With r²SCAN+rVV10, we obtain for a single Cu adatom at an Mg-substituted close-packed step of Cu(100), with every second edge atom replaced by Mg (remark: this method missed its lab check on barriers; the search for paths was incomplete; the adatom is metastable, as it's lower once it enters or rearranges the surface; the added element's arrangement is assumed) a hopping barrier on the upper terrace of 0.639 eV, a hopping barrier along the step's foot of 0.587 eV, a barrier for descending the step by a hop, from its upper edge of 0.742 eV, a Ehrlich-Schwoebel barrier by a hop (descent saddle less terrace saddle) of 0.239 eV, a barrier for descending the step by exchange, from its upper edge of 0.184 eV and a Ehrlich-Schwoebel barrier by exchange (descent saddle less terrace saddle) of -0.319 eV.

Calculations on a single Rh adatom at an A step (with a square microfacet) of Rh(111) with RPBE (remark: the same calculation in r2SCAN+rVV10 missed its lab check on barriers) yield a hopping barrier on the upper terrace of 0.150 eV, a hopping barrier along the step's foot of 0.677 eV, a barrier for descending the step by a hop, from its upper edge of 0.606 eV, a Ehrlich-Schwoebel barrier by a hop (descent saddle less terrace saddle) of 0.425 eV, a barrier for descending the step by exchange, from its upper edge of 0.423 eV and a Ehrlich-Schwoebel barrier by exchange (descent saddle less terrace saddle) of 0.243 eV.